{"formula": "Zr in the Σ5 (001) twist grain boundary of FCC Rh", "case": "substituting on the most compressed Rh site, one solute atom per 0.72 nm²", "xc": "r²SCAN", "remark": "this method missed its lab check", "ΔE_seg (bulk Rh substitutional reference, negative = exothermic segregation) [eV]": 0.11}